Calculated properties

Within DFT-PBE, monoclinic CuS₄ (P2) is found to have a density of 1.99 g/cm³, a cohesive energy of 3.20 eV/atom and a states at Fermi level of 0.32 per eV per atom.